ωB97X-D3(BJ) gives the vapor-phase conversion of CuI and Zn(C2H5)2 into Cu(C2H5) and Zn(C2H5)I by exchange of ligands a reacting Cu-I bond length in reactant 1 of 2.37 Å, a Mayer bond order (MBO) of the reactive Cu–I bond in the first reactant of 1.04, a Hirshfeld stockholder charge of the first reactant's copper atom of 0.36 e, a R_Zn–C (reacting bond in reactant 2) of 1.96 Å, a Mayer bond order of the reacting Zn-C bond in the second reactant of 0.97 and a Hirshfeld atomic charge q(Zn) in the second reactant of 0.48 e. r2SCAN+rVV10 predicts that wurtzite AlN with Mg on 25% of the cation sites and Mo on 8.33% of the cation sites (stress-free, one quasi-random Al32Mg12Mo4N48 cell, uniform polarization reversal through the layered hexagonal structure) (remark: not checked against measurements; an electronic state is unsure; a structure wasn't relaxed in its final electronic state; sensitive to the k-mesh or electronic state) has a transition-state energy for polarization switching, relative to the initial polar state of 101.3 meV per formula unit and an energy of the switched state relative to the initial state, with the dopant sites unchanged of 23.5 meV per formula unit. DD-RSH-CAM predicts that the Co interstitial in Mg1 O1 (remark: a lower state may be missing; this method missed its lab check on levels) has a zero-phonon line energy E_ZPL for capture of a hole by the defect with charge +1 of 4.98 eV, a lattice relaxation energy for hole capture by the +1 charge state of 1.75 eV, a mean phonon energy of the q → q + 1 hole-capture transition with q = +1 of 65 meV, a lower limit of the Huang-Rhys parameter for hole capture at q = +1 of 27.0, a classical energy barrier for hole capture by multiphonon emission at charge +1 of 1.48 eV and a photoluminescence peak energy for radiative recombination of a valence-band hole with the defect in charge state +1 of 3.22 eV. r2SCAN ΔSCF predicts that an In atom (with a share of the trapped electrons; neighbours O at 2.10, 2.16, 2.27 and 2.47 Å; nearest metal Zn at 2.61 Å; 3.24 Å from the defect) at interstitial H (charge -1; as a hydroxyl; nearest metals In at 2.7 Å, In at 2.8 Å, In at 2.9 Å, In at 3.0 Å and Zn at 3.1 Å) in amorphous In-Ga-Zn-O (In:Ga:Zn = 3:1:1) (remark: not checked against measurements; a learned potential made the glass; metals trap two of the electrons, and in HSE06 such forms are almost never as stable as charge +1; includes a lasting rearrangement of the glass; without the cell's charged background, about 0.2 eV higher per unit of positive charge) has an indium 3d core-level binding energy minus its mean value in the film without defects of -0.43 eV.